Calculated properties

An O atom (bonded to 1 H at 0.97 Å and 2 In at 2.09 to 2.18 Å; bonded to the added H; 2.7 Å into the amorphous In2O3 from the interface) at interstitial H (charge +1; 2.1 Å into the amorphous In2O3 from the interface) in a stack of amorphous HfO2 on amorphous In2O3 was studied in r2SCAN ΔSCF on HSE06 geometries (remark: atoms' shifts narrowly missed their lab check; one small model of the interface), where its core-level shift (CLS) of O 1s from its mean binding energy inside the pristine (defect-free) amorphous In$_2$O$_3$ equals 1.78 eV.
Within binary-encounter-Bethe (BEB) theory on G0W0 levels//ωB97X-D3(BJ), gaseous VCl3(SH) (name: trichloro(sulfanyl)vanadium) (remark: not checked against measurements) is found to have a peak total electron-impact ionisation cross-section of 17.5 Å² and an electron energy at which the ionization cross section peaks of 70 eV.
Within optB88-vdW//rev-vdW-DF2, BH$_3$ adsorbed on an Ir(111) slab already carrying 2.5 Me-amd per nm² (1.61 nm² cell, Me-amd: N,N'-dimethylacetamidinate) (remark: the same calculation in rev-vdW-DF2 missed its lab check on clean surfaces; the clean surface's cell may differ in width) is found to have an adsorption energy penalty vs. the clean surface (positive = weaker binding) of 0.12 eV.
gaseous CoOCl2 (name: dichlorooxocobalt) was studied in binary-encounter-Bethe (BEB) theory on G0W0 levels//ωB97X-D3(BJ) (remark: not checked against measurements), where its peak total electron-impact ionisation cross-section equals 10.7 Å² and its electron energy at which the ionization cross section peaks equals 88 eV.